First-principles data

## PtLi2P (space group #160)
DFT (r2SCAN) results
mass density: 6.79 g/cm³
energy above the convex hull of competing phases: -30 meV per atom
cohesive energy: 3.87 eV atom⁻¹
total DOS at the Fermi energy: 0.27 per eV per atom

## Ir2LiB (space group #225)
DFT-PBE results
formation enthalpy: -0.03 eV atom⁻¹